reactant-side complex (gas-phase ligand exchange, GaH(C2H5)2 + BH3 → GaH2(C2H5) + BH2CH2CH3), 2S+1 = 1 | ωB97X-D3(BJ) | r(Ga–C) of the scissile bond 1.96 Å | Mayer bond order of the Ga–C bond broken in the reaction 1.04 | r(B–H) of the scissile bond 1.28 Å | Mayer bond order of the B–H bond broken in the reaction 0.54 | Ga-H bond distance (bond that forms during the reaction) 1.80 Å | Mayer bond order (MBO) of the Ga–H bond created during the reaction 0.40